Calculated properties

V2WAl (P4/mmm, tetragonal) was studied in r²SCAN, where its net spin moment equals 0.0 Bohr magnetons per atom.
Y5In3S (P6_3/mcm, hexagonal) was studied in r²SCAN, where its net spin moment equals 0.1 Bohr magnetons per atom.
La2CeAu2Zn2Si4 (Immm) was studied in r²SCAN, where its net spin moment equals 0.1 Bohr magnetons per atom.
BaCuO2Br (Cmcm, orthorhombic) was studied in r²SCAN, where its net spin moment equals 0.0 Bohr magnetons per atom.
Ba2SrRhO6 (C2/m) was studied in r²SCAN, where its net spin moment equals 0.0 Bohr magnetons per atom.
Within r²SCAN, Co2ZnSi (Fm-3m, cubic) is found to have a net spin moment of 0.0 Bohr magnetons per atom.
Within r²SCAN, CoNi7Cu4 (P-3m1, trigonal) is found to have a net spin moment of 0.5 Bohr magnetons per atom.
CsFeNpS3 (Cmcm) was studied in r²SCAN+rVV10, where its net spin moment equals 0.0 Bohr magnetons per atom.
Cs2RbCrOF5 (Fmm2) was studied in r²SCAN+U, where its net spin moment equals 0.2 Bohr magnetons per atom.
Within r²SCAN, La5Sn2Si2 (Cmce, orthorhombic) is found to have a net spin moment of 0.1 Bohr magnetons per atom.
Ti2FeRhSb2 (R3m) was studied in r²SCAN, where its net spin moment equals 0.0 Bohr magnetons per atom.
Within r²SCAN, Sc2Co2Ge2C (C2/m, monoclinic) is found to have a net spin moment of 0.0 Bohr magnetons per atom.